Y<sub>2</sub>GeI<sub>2</sub> in R-3m, temperature: 900, carriers: electrons, doping: 19; r²SCAN; μ<sub>e</sub> (AMSET, 900 K, second-best axis) 24 cm2/V·s; Fröhlich scattering fraction for electrons in the impurity-free crystal at 900 K 95 %; polar optical phonon scattering rate of electrons in the pure crystal at 900 K 220.8 per ps; electron drift mobility μ computed using AMSET at a carrier density of 10¹⁹ cm⁻³ and 900 K 16 cm2/V·s; AMSET n-type conductivity at 900 K for n = 10¹⁹ cm⁻³ 46 S/cm; n-type PF_max at 900 K (AMSET, best axis) 43.7 μW/(cm K²)